Computed values

Si(100)-(2×1):H (one H on each dimer atom) with 5.1 H per nm² replaced by Br, removal of one surface atom as SiBr(g), 1.18 nm² surface cell | RPBE//r2SCAN+rVV10 (remark: not checked against measurements; an upper bound) | removal energy (at the easiest site found, with any ligands taken from the surface): 5.03 eV